Computed values

Q: What does r2SCAN give for a regular Si atom (as a self-trapping site) near the interface of HfO2/SiO2 on Si(001) (2.5 Å into the amorphous SiO2 from interface 4, the lower (001) face of Si against SiO2, at a site bonded to 4 O, Fermi level at the VBM of Si) (remark: one site in one model; not checked against measurements)?
A: The E_form in charge state q = 0, referenced to the as-built neutral configuration is 0.00 eV.